Computed values

Q: What does r²SCAN give for hexagonal MoHgN2 (space group P63mc)?
A: The formation energy is 0.04 eV/atom.

Task: estimate the r²SCAN result for orthorhombic ordered HgS0.25Se0.5Te0.25 (space group Amm2).
Answer: formation energy -0.21 eV/atom

Task: estimate the r²SCAN result for rhombohedral CoRbF6 (space group R-3m).
Answer: formation energy -2.09 eV/atom

Q: What does optPBE-vdW give for monoclinic CdAu2GeS3Se (space group Cm)?
A: The formation energy is -0.27 eV/atom.

Task: estimate the HSE result for hexagonal Sn2Cu2Pd (space group P-6m2).
Answer: formation energy -0.22 eV/atom

Q: What does LDA give for PtNO2F6 (space group Cmmm) (remark: doubtful: it includes the strain energy of another functional's geometry)?
A: The formation energy is -1.18 eV/atom.

Task: estimate the r2SCAN+D3(BJ) result for monoclinic ordered CuScS0.5Te1.5 (space group C2).
Answer: formation energy -1.00 eV/atom

Q: What does HSE give for monoclinic ordered Sc0.5Ga0.5N (space group P2/m) (remark: doubtful: it includes the strain energy of another functional's geometry)?
A: The formation energy is -1.04 eV/atom.

Q: What does rMS-RPBEl give for trigonal PtCs2C2 (space group P-3m1)?
A: The formation energy is -0.05 eV/atom.

Measurements on MgGeO3 (phase not stated) find a formation enthalpy of -1208.3 kJ/mol (298 K).
Q: What does PBEsol+D3(BJ) give for rhombohedral MgGeO3 (space group R32) (remark: doubtful: it includes the strain energy of another functional's geometry)?
A: The formation energy is -2.23 eV/atom.

Experimentally, InAsO4 (phase not stated) has a formation enthalpy of -233.8 kcal/mol (298 K).
Q: What does r2SCAN+D3(BJ)-ATM give for InAsO4 (space group C2221)?
A: The formation energy is -1.50 eV/atom.

Task: estimate the MACE-MPA-0 (machine-learned potential) result for hexagonal W3Ti3Ge2Si (space group P-62m).
Answer: formation energy -0.44 eV/atom